First-principles data

We ran r2SCAN+rVV10 on the ligand transfer O* + SOCl2 → O-SOCl* + Cl*, which hands Cl to a top In atom (originally bonded to 5 O) on bare bixbyite In2O3(111) (1.78 nm² cell) (remark: the ligand ends on another atom) and found that its Cl-In distance in the product between the atoms that were meant to bond is 4.02 Å and its length of the new S-O bond in the product is 1.52 Å.